Task: estimate the r2SCAN+D4 result for H_O (site 1 of 3) in Bi2SO6 (space group C2/c) (4.17% H).
Answer: M_tot per cell 1 μB and maximum local spin moment 0.191 μB

Q: What does DFT-HSE06 give for Pt substituting for Ni (site 3 of 3) in CoNi4O8 (space group C2/m) (1 in 8)?
A: The M_tot per cell is 6 μB and the maximum local spin moment is 1.582 μB.

Q: What does BEEF-vdW give for Pb_Bi in MnBiNbO5 (space group P1) (1 in 4)?
A: The M_tot per cell is 1 μB and the maximum local spin moment is 4.463 μB.

Q: What does DFT-r2SCAN give for Nb substituting for Si in α-cristobalite SiO2 (space group P41212) (25% Nb)?
A: The M_tot per cell is 1 μB and the maximum local spin moment is 0.423 μB.

Q: What does DFT-r2SCAN give for Mo_Nb in ScNbO4 (space group Pnc2) (1 in 4)?
A: The M_tot per cell is 1 μB and the maximum local spin moment is 0.560 μB.

Task: estimate the DFT-r2SCAN result for neutral V_H (site 2 of 3) in ordered Rb0.8K0.2H (space group R-3m) (40-atom cell).
Answer: M_tot per cell 1 μB and maximum local spin moment 0.020 μB

Q: What does DFT-r2SCAN give for Rh_Ga in wurtzite GaN (1 in 18)?
A: The M_tot per cell is 2 μB and the maximum local spin moment is 1.121 μB.

Task: estimate the DFT-r2SCAN result for neutral v_O (site 3 of 5) in MgV4O10 (space group P-1) (30-atom cell).
Answer: M_tot per cell 6 μB and maximum local spin moment 1.316 μB

Task: estimate the DFT-r2SCAN result for neutral V_Sc (site 1 of 4) in YSc4InN6 (space group P3m1) (36-atom cell) (remark: doubtful: the moment doesn't fit the electron count, so bands are partly filled on this k-mesh).
Answer: M_tot per cell 2.2 μB and maximum local spin moment 0.478 μB

Task: estimate the PBE0 result for In_Cd in CdSnZn2Te4 (space group I-4) (1 in 4) (remark: doubtful).
Answer: M_tot per cell 1 μB

Q: What does DFT-r2SCAN give for O_N (site 3 of 6) in ScAl2B3N6 (space group Cm) (5.56% O)?
A: The M_tot per cell is 0.999 μB and the maximum local spin moment is 0.210 μB.

Task: estimate the DFT-PBEsol result for Pd_Ge in α-quartz GeO2 (1 in 9).
Answer: M_tot per cell 2 μB and maximum local spin moment 0.743 μB